Simulation summary

## Cu2SeSO8 (Amm2, no. 38)
GGA-PBEsol results
remark: doubtful: the cell and its end members may not have kept one structure
mixing enthalpy with respect to Cmcm CuSeO4 and Cmcm CuSO4: 6.025 meV per atom